Calculated properties

[r2SCAN] LiCdIn (P-6m2): calculated E_gap = 0.0 eV
[r2SCAN+rVV10] monoclinic TlDyP2Se6 (P21, #4): static dielectric constant = 12
[PBEsol with the coupling to phonons] CaPdBi (F-43m): γ = 7.75 mJ/(mol K²)
[HSE06] stannite Cu2ZnGeS4 (I-42m, #121): formation energy = -0.6 eV atom⁻¹
[r2SCAN, at 300 K with vibrations] tetragonal SrS3 (P-421m, #113): equilibrium volume at 300 K (r2SCAN + phonons) = 23.09 Å³ per atom
[r2SCAN] K3AlF6 (Fm-3m): average volume per atom = 16 Å³ per atom
[r2SCAN+rVV10] orthorhombic CaCuIn2 (Cmcm, #63): net magnetization = 0.0 μB/atom
[r2SCAN] trigonal CeThN2Te (P3m1, #156): formation energy = -1.9 eV atom⁻¹
[at 0 K, LDA] rhombohedral BaCaZr2O6 (R3, #146): maximum rij^S = 7.05 pm/V, max. n³r^S = 71.3 pm/V, max. n³r^S/ε (ε parallel to the field) = 2.44 pm/V
[r2SCAN, of the electrons alone, at long wavelengths] Li7O2BrCl2 (I4/mmm): RI = 1.744, optical anisotropy Δn = 0.009
[HSE06] rhombohedral KPS3 (R3c, #161): calculated Eg^dir = 2.35 eV
[r2SCAN+rVV10] orthorhombic Rb2(IO3)(NO3) (Pmn21, #31): formation energy = -1.1 eV atom⁻¹
[r2SCAN] trigonal La3As2Te (P-3m1, #164): average volume per atom = 31 Å³ per atom
[r2SCAN] tetragonal Sm2ZnGe2 (P4/mbm, #127) (remark: 4f moments left out): net magnetization = 0.0 μB/atom
[HSE06] monoclinic TlAsF4 (P21/m, #11): formation energy = -2.1 eV atom⁻¹
[r2SCAN] monoclinic MgZn(SeO3)2 (P21/c, #14): average volume per atom = 11 Å³ per atom
[r2SCAN, for one domain at 0 K] Ba2Nb3VO12 (P1): magnitude of d33 along [001] = 1.1 pC/N
[a learned potential, quasi-harmonic to first order, on a structure that the potential relaxed and DFT didn't] orthorhombic Li3FeO4 (Cmmm, #65): direction-averaged linear CTE at 300 K (MLIP) = 20.3 ppm/°C, average Grüneisen parameter at 300 K from a machine-learning potential = 1.67, thermal pressure coefficient at 300 K from a machine-learning potential = 6.31 MPa/K, linear thermal expansion coefficient along the a axis at 300 K from a machine-learning potential = 29.1 ppm/°C, linear thermal expansivity parallel to b at T = 300 K (machine-learned force field) = 16.5 ppm/°C, axial thermal expansivity (1/c)(dc/dT) at 300 K from an ML potential = 15.3 ppm/°C
[r2SCAN+rVV10] orthorhombic NaCuHfSe3 (Cmcm, #63): net magnetization = 0.0 μB/atom
[PBE+D3] ZrICl (P3m1): density ρ = 5.54 g cm⁻³, N(EF) = 0.41 per eV per atom
[HSE06] triclinic CsSbO(OH)4 (P-1, #2): static dielectric constant = 7
[r2SCAN] CaMg2 (P63/mmc): ρ(300 K) for 8 nm × 8 nm wire from r2SCAN = 26.2 μΩ cm
[r2SCAN+rVV10] LaZn3P3 (P63/mmc): formation energy = -0.7 eV atom⁻¹
[r2SCAN] Sn2TeI2 (P-3m1): density ρ = 5.27 g cm⁻³, energy above the lowest-energy combination of other phases = 13 meV atom⁻¹, E_coh per atom = 2.67 eV atom⁻¹